DFT results

Crystal  Symmetry  System  Method  Remark  Result
AgMg₂AlSe₄  I4̄2m  N atom occupying a Se lattice site  r²SCAN+rVV10 with HSE06 band edges  further charges may be stable  luminescence band width at 300 K for capture of an electron by the defect with charge 0 0.33 eV
orthorhombic Bi₂Se₃ (101) surface  -  Se termination above Se, from the bulk band edges  HSE06  -  electron affinity (EA) 4.62 eV
diamond cubic Si  Fd-3m  As on Si's site next to As on Si's site  r2SCAN  -  pairing energy for As_Si⁺ + As_Si⁺ -> (As_Si-As_Si)²⁺ (> 0 is attractive) -0.70 eV
Ta₂Pt₃Se₈  Pbam  Eu atom occupying a Pt lattice site, 2a (0, 0, 0)  r²SCAN with HSE06 band edges  -  E_ZPL (hole capture, initial charge 0) 0.71 eV; lattice relaxation energy for hole capture by the 0 charge state 0.07 eV; peak emission energy Eem for hole capture at charge 0 (if radiative) 0.64 eV; emission bandwidth at 300 K for hole capture by a center of charge 0 0.15 eV